Calculated properties

Q: What does the study of adsorption in BEEF-vdW (on RPBE's structures) give for the (100) facet of orthorhombic calcium cobalt silicide (CaCo$_2$Si$_3$) in #63?
A: The spread of the adsorption energy of N over BEEF-vdW's ensemble is 0.31 eV.

Q: What does HSE06+D3 give for tetragonal ordered Hg$_{0.5}$Cd$_{0.25}$Zn$_{0.25}$S in #82?
A: The computed band gap is 1.51 eV.

Task: estimate the DFT (r2SCAN) result for monoclinic LiBiGe$_3$Te$_5$ in #8.
Answer: volume 28.9 Å³/atom

Q: What does r2SCAN+D4 give for rhombohedral Sb$_8$Te$_9$ in #166?
A: The density is 6.32 g/cm³, the energy above competing phases is -1 meV/atom and the states at Fermi level is 0.01 per eV per atom.

Q: What does HSE06+D3 give for orthorhombic rubidium indium telluride (RbInTe) in #63?
A: The formation energy is -0.76 eV/atom.

Q: What does hybrid DFT (HSE06) give for Zn4TeSe3 in R3m?
A: The computed band gap is 1.48 eV.

Task: estimate the hybrid DFT (HSE06) result for tetragonal ordered NaBr$_{0.5}$Cl$_{0.5}$ in #123.
Answer: computed band gap 5.88 eV

Q: What does DFT (r2SCAN) give for rhombohedral calcium hafnium nitride (CaHfN$_2$) in #166?
A: The shear modulus is 141 GPa and the Young's modulus is 337 GPa.